Calculations on CoCuSn4 (R-3m) with PBEsol yield a lowest zone-centre optic mode frequency (negative when imaginary) of 73.51 cm^-1.
With MS-B86bl, we obtain for a ruthenium substitutional on silicon (RuSi) in orthorhombic SiS2 (site fraction 1/16) a net spin magnetic moment per cell of 2 μ_B and a largest local magnetic moment (spin contribution) of 1.145 μ_B.
Calculations on tetragonal FeMn3Ni4 (I4/mmm, tetragonal) with PBEsol yield a density ρ of 8.184 g/cm³, a ⟨dNN⟩ of 2.486 angstrom, a lattice parameter along the a axis of 5.356 angstrom, a Fe–neighbour distance averaged over the 12 closest atoms of 2.550 angstrom and a Mn–neighbour distance averaged over the 12 closest atoms of 2.550 angstrom.
Calculations on a monoclinic Al3Ni7(0 1 0) slab (C2/m, monoclinic) (7.3 Å slab) with r2SCAN yield a WF of 4.70 eV.
Calculations on a neutral O vacancy in LuPO4 (I41/a) (24-atom cell, from the pure elements) with SevenNet-0 (machine-learned potential) yield a formation energy E_f of 5.12 eV.
With r2SCAN+rVV10, we obtain for V substituting for Nb (site 2 of 3) in Nb3WS8 (Cm) (1 in 9) an electronic DOS in a window of about ±0.4 eV centered on the Fermi energy of 0.428 states/eV per atom, a DOS spin polarization near EF of -5.32 % and a largest local magnetic moment (spin contribution) of 1.479 μ_B.
With r2SCAN, we obtain for the neutral germanium self-interstitial (Ge_i) in tetragonal SnAg4Ba2Ge3 (P-4m2, tetragonal) (supercell of 30 atoms) an electronic DOS in a window of about ±0.4 eV centered on the Fermi energy of 0.386 states/eV per atom.
With r2SCAN, we obtain for Si substituting for B in Al6BAs7 (R3m) (1 in 4) an energy of substitution of -1.06 eV.